Calculated properties

rev-vdW-DF2 run on bilayer of MoSSe (S-Mo-Se from the bottom) on MoSSe (Se-Mo-S from the bottom) in AbA AbA stacking, site order: bottom to top, uppercase = anion (remark: not checked against measurements; sensitive to the choice of valence shells) finished: ΔE relative to AbA BcB stacking = 78.61 meV per unit cell, perpendicular distance between facing atomic planes of neighbouring layers = 3.618 Å
PBEsol (partly with r2SCAN force constants) + T-matrix and Boltzmann transport run on wurtzite BeO in P63mc, vacancy on O's site, charge +2, no free-carrier scattering, averaged over directions (remark: the same calculation in r2SCAN missed its lab check on dopants that give free carriers; the defect's scattering is probably a little low; a lower structure may have been missed; this charge state may not be the stable one) finished: phonon thermal conductivity at 300 K and a defect density of 1 × 10¹⁷ cm⁻³ = 370 W m-1 K-1, phononic thermal conductivity at 300 K with 1 × 10¹⁸ defects per cubic centimeter = 365 W m-1 K-1, lattice thermal conductivity at 300 K for a defect concentration of 1 × 10¹⁹ cm⁻³ = 318 W m-1 K-1, κ_ph (T = 300 K, N_def = 1 × 10²⁰ cm⁻³) = 166 W m-1 K-1, κ_ph (T = 300 K, n_def = 1 × 10²¹ cm⁻³) = 54.6 W m-1 K-1
transition-state theory on RPBE-D3(0) on r2SCAN+rVV10 geometries run on one He atom on free-standing graphene with a six-atom hole (one ring) (remark: not checked against measurements; rough, by a factor of ten or more; no tunnelling) finished: log10 of the crossing frequency in s⁻¹ through a single pore from the gas at 1 bar, 25 °C = 5.5, log10 of the crossing frequency in s⁻¹ through a single pore from the gas at 1 bar, 400 °C = 6.8
TASK on r2SCAN geometries run on F-43m InP host with silicon incorporated at 3.12% of the indium lattice positions (6.1×10²⁰ cm⁻³), non-SOC calculation, ordered array of charge-neutral dopants, undoped r2SCAN+rVV10 cell parameters (remark: not checked against measurements) finished: Ω_cell × rms electron–dopant matrix element M_kk′ for k and k′ 0.93 Å⁻¹ apart at 0.90 eV from the band edge = 210 eV Å³
LAK on r2SCAN geometries run on a-InZnO (In:Zn = 1:1), O atom (bonded to 2 In and 2 Zn; 3.30 Å from the defect) (the higher in coupling of 2 such) at interstitial H (charge -1; as a hydroxyl; nearest metals In at 2.3 Å, In at 2.7 Å, Zn at 2.8 Å, In at 2.8 Å and Zn at 3.0 Å) (remark: such values missed their lab check; a learned potential made the glass; it may ionize in a larger cell; metals trap two of the electrons, and in HSE06 such forms are almost never as stable as charge +1; includes a lasting rearrangement of the glass) finished: ¹⁷O QCC (C_Q) = 2.28 MHz
r2SCAN+rVV10 run on wurtzite AlN alloyed with Dy at 25% of the cation sites, relaxed lattice parameters and positions (zero stress), one Al36Dy12N48 SQS, no configurational averaging finished: average Z*_Born(Al) for directions perpendicular to c = 2.62 e, Z*_33(Al), mean, with axis 3 along c = 2.71 e, average Z*_Born(Dy) for directions perpendicular to c = 3.11 e, Z*_33(Dy), mean, with axis 3 along c = 3.35 e, average Z*_Born(N) for directions perpendicular to c = -2.74 e, Z*_33(N), mean, with axis 3 along c = -2.87 e
LAK on r2SCAN geometries run on amorphous multicomponent oxide with In, Ga and Zn cations in a mole ratio of 10:1:1, O atom (bonded to 3 In at 2.09 to 2.18 Å), quenched structure 1, no defects (remark: such values missed their lab check; a learned potential made the glass) finished: ¹⁷O QCC (C_Q) = 4.26 MHz
DD-PBE0 on HSE06 geometries run on ferroelectric orthorhombic HfO2, N(O) defect, charge 0, spin 1/2, on the O site with 3 Hf at a mean 2.10 Å, about C1 symmetry, nucleus: O with 4 Hf at 2.13 to 2.24 Å, 2.78 Å from the atom with the most spin (remark: the electron may be partly the host's own) finished: ¹⁷O isotropic hyperfine coupling constant = -10.5 MHz, axial component of the ¹⁷O hyperfine tensor, (A∥ − A_iso)/2 = -4.27 MHz, ¹⁷O C_Q = -1.55 MHz, integrated spin magnetization in the atom's Voronoi volume = 0.025 electrons
RPBE ΔSCF on r2SCAN+rVV10 geometries run on uncovered (111) face of rhodium, Cl atom (bonded to 3 Rh of the surface) of reacted SiCl4 (split into Cl3Si (on Rh) and Cl (on Rh)), adsorbed at an areal density of 1.01/nm² (remark: not checked against measurements; other products may be lower) finished: Cl 2p3/2 core-electron binding energy shift (ΔCEBE) relative to Cl bound to Si in an isolated SiCl4 molecule once the adsorbate-free substrate's work function is added = -2.92 eV
rev-vdW-DF2//PBE0-D3(BJ) run on gas-phase reaction SiH(CH3)3 → Si(CH3)3 + H (remark: not checked against measurements) finished: molar reaction enthalpy at 298 K = 384.0 kJ mol⁻¹
r²SCAN run on amorphous InGaZnO4 of low density (4.75 g/cm³), H atom (neighbours In at 1.75 Å (which has 4 O); nearest O at 2.77 and 2.84 Å) at interstitial H (charge -1; as H on metal; nearest metals In at 1.7 Å, Ga at 2.8 Å, Ga at 3.5 Å and Zn at 3.7 Å) (remark: such values missed their lab check, which had only other elements; a learned potential made the glass; usually not the lowest form at this charge) finished: quadrupolar coupling C_Q(²H) = 0.054 MHz, EFG asymmetry parameter η = 0.06
rev-vdW-DF2 run on P(CH3)2* fragmentation step giving PCH3* + CH3* on an Cu(111) slab (remark: not checked against measurements) finished: reaction energy with each species adsorbed separately = 0.61 eV
HSE06 (partly with r2SCAN force constants) + T-matrix run on corundum (Al2O3), W(Al) defect, defect charge of +3 (remark: not checked against measurements; the defect's scattering is probably a little low; a weak resonance can come from the cell's size) finished: resonant frequency of phonon–defect scattering = 3.3 THz
RPBE on r2SCAN geometries run on 1L-MoS2, one impact of a neutral 25 eV H atom, incident along the normal, on a line that passes 1.44 Å from S at the top and 1.89 Å from S at the top, slab at 0 K, at the moment of the greatest force on the projectile (remark: not checked against measurements; one trajectory, not a mean) finished: potential energy U, with U = 0 for the slab at rest and the projectile infinitely far away = 0.78 eV
ωB97M-V//ωB97X-D3(BJ) run on gas-phase ligand exchange Ir(MeCp)(chd) + AlH3 → IrH(chd) + AlH2(MeCp), chd: 1,3-cyclohexadiene (remark: not checked against measurements) finished: ΔH of reaction at 298 K = 162.1 kJ mol⁻¹, Gibbs free energy of reaction at 100 °C and 1 bar = 141.8 kJ mol⁻¹, Gibbs free energy of reaction at 200 °C and 1 bar = 136.1 kJ mol⁻¹, Gibbs free energy of reaction at 300 °C and 1 bar = 130.3 kJ mol⁻¹, Gibbs free energy of reaction at 400 °C and 1 bar = 124.5 kJ mol⁻¹
RPBE run on single Mo adatom on one layer of pseudomorphic Co on Ru(0001) (remark: the same calculation in r2SCAN+rVV10 missed its lab check on metal adatoms; the adatom is metastable, as it's lower once it enters or rearranges the surface; it's partly embedded in the top layer; the program warned about an electronic state; the added element's arrangement is assumed) finished: adatom adsorption energy, E_ads = E(slab+atom) − E(slab) − E(atom) = -4.182 eV
vdW-DF2 run on SiH4(ads) on clean Ti(0001), coverage 0.84 per nm², reacted: split into SiH (on Ti) and 3 × H (on Ti), 3 Si-H bonds opened finished: minimum Si-Ti distance between adsorbate Si and surface Ti = 2.56 Å
r2SCAN+rVV10 run on Hf(NMe2)4 adsorbed on bare MgO(100), adsorbed as the whole molecule, 0.71 per square nanometre finished: slab deformation energy = 0.75 eV, adsorbate strain energy (distortion/interaction analysis) = 1.44 eV, adsorbate-surface interaction energy relative to the deformed fragments = -4.05 eV, non-local van der Waals contribution to the adsorption energy = -0.90 eV
LDA run on AlN with 12.5% cation-site B doping in the layered-hexagonal (h-BN-type) phase, layers held planar, relaxed lattice parameters and positions (zero stress), one Al42B6N48 SQS, no configurational averaging (remark: the same calculation in HSE06 missed its lab check) finished: computed E_gap (counting any defect levels) = 3.22 eV
optB88-vdW//rev-vdW-DF2 run on splitting of chemisorbed SiBrCl3 into adsorbed SiBrCl2 and a chlorine adatom on Si-terminated C54-type TiSi2(111) (remark: the same calculation in rev-vdW-DF2 missed its lab check) finished: transition-state energy relative to the adsorbed reactant = 0.63 eV, transition-state energy relative to the gas-phase reactant = 0.10 eV
r2SCAN+rVV10 run on AlMe2Cl adsorbed on Co(0001), with a full layer of H in fcc hollows, adsorbed as the whole molecule, 1.19 per square nanometre finished: Q_Bader(adsorbate), net = -0.01 e, work function change upon adsorption = 0.41 eV, modulus of the adsorbate's Hirshfeld-projected spin magnetic moment = 0.01 Bohr magnetons
HSE06 ΔSCF on r2SCAN+rVV10 geometries run on α-cristobalite SiO2 (101) with silanol number α_OH = 4.9 nm⁻² (single silanols), C atom (in C3H10HfNO2; bonded to 3 H and N) of the adsorbed product of the step O-Hf(NEtMe)2(OH)* + H2O → O-Hf(NEtMe)(OH)2* + HNEtMe (earlier: Hf(NEtMe)4 binds at O-H and loses NEtMe as HNEtMe, then H2O replaces the grafted group's NEtMe with OH, releasing HNEtMe), adsorbed at an areal density of 0.61/nm² (remark: its lab check passed, but had no case like this; the product may have lower forms) finished: E_B(C 1s) (adsorbate-free surface E_vac = 0, calibrated to one experimental line) = 291.27 eV
HISS run on peroxide state of self-trapped holes (charge +2) in amorphous In-Ga oxide with cation ratio In:Ga = 1:2, located within a few Å of an O atom contributing to the VBM, whose bonds to Ga were originally 1.85, 1.89 and 1.92 Å long (remark: a learned potential made the glass; not checked against measurements, and a related check on crystals missed; a single hole may be bound too weakly; one site in one model) finished: effective electron correlation energy (U) = -0.92 eV
PBEsol run on interfacial H at coincident Ru(0001)/TaN(0001) (WC type, Ta-terminated), 1 solute per 1.01 nm², 16:13 surface unit cell match, twist angle 13.9°, TaN strain 2.2% and 2.2% (remark: not checked against measurements; an idealized interface, with no sites tried inside the TaN) finished: segregation energy at the most stable site, relative to an interstitial site in bulk Ru (negative = favorable segregation) = -0.43 eV
r2SCAN+rVV10 run on clean (110) facet of W, reaction SiMe3Cl → SiC3H9* + Cl* (SiMe3Cl = chlorotrimethylsilane), A = 1.13 nm² per cell (remark: not checked against measurements) finished: E(adsorbed products) − E(separated reactants), with the surface annealed = -2.56 eV
r²SCAN run on grain boundary diffusion of Ag along the Σ5 (310)[001] symmetric tilt grain boundary in fcc Au (remark: this method missed its lab check; may depend on the cell's width) finished: sum of migration energy along [1-30] and any defect formation energy = 0.75 eV, activation energy in the easiest direction minus the bulk value = -0.28 eV, activation energy in the easiest direction minus the bulk value, plus the segregation energy = -0.31 eV
ωB97M-V//ωB97X-D3(BJ) run on gas-phase dissociation VMe4⁺ → VMe3⁺ (rearranged) + CH3 (remark: not checked against measurements; unsure, as CCSD(T) disagrees) finished: ΔE_diss(0 K) = 1.46 eV
harmonic transition-state theory on RPBE//rev-vdW-DF2 run on the reaction Co(iPr-dad)2* → Co(iPr-dad)* + iPr-dad* on Al/Co-terminated CoAl(110), iPr-dad: 1,4-diisopropyl-1,4-diazabutadiene (remark: DFT didn't follow the whole path; the reactant is unbound in this method, so this means little) finished: log10 of the forward rate constant in s⁻¹ at 200 °C = 13.0, log10 of the forward rate constant in s⁻¹ at 300 °C = 13.1, log10 of the forward rate constant in s⁻¹ at 400 °C = 13.1
RPBE run on stack of fcc iridium (111) topped by WSi2 (110) in its C11b phase, bottom → top, 3:1 surface cells, ε_max = 2.3%, close-packed rows ∥ (remark: the same calculation in r2SCAN missed its lab check; an idealized interface) finished: interfacial work of adhesion, WSi2 overlayer on Ir = 4.07 J/m²
HSE06 on r2SCAN geometries run on amorphous In2O3, O atom (bonded to 4 In at 2.11 to 2.59 Å) (the lower in coupling of 2 such), quenched structure 4, no defects (remark: such values missed their lab check; a learned potential made the glass) finished: ¹⁷O QCC (C_Q) = -3.10 MHz
r2SCAN + dilute-defect thermodynamics with r2SCAN vibrations run on Al3Ni in Pnma, Al(i) defect, most favourable hollow-site position identified, excluding dumbbell configurations (remark: not checked against measurements) finished: log10 of the equilibrium defect concentration per lattice site at 400 °C in the stoichiometric crystal = -16.8, log10 of the equilibrium defect concentration per lattice site at 400 °C with 0.2 at.% excess Al = -15.1, log10 of the equilibrium defect concentration per lattice site at 400 °C with 0.2 at.% excess Ni = -18.1
scalar-relativistic ωB97M-V run on neutral Mo atom interacting with a neutral Cd atom in vacuum, lowest-energy electronic solution found, vs. two non-interacting atoms (remark: not checked against measurements) finished: interaction energy at a separation of 2.4 Å = 0.613 eV, interaction energy at a separation of 2.6 Å = 0.025 eV, interaction energy at a separation of 2.8 Å = -0.201 eV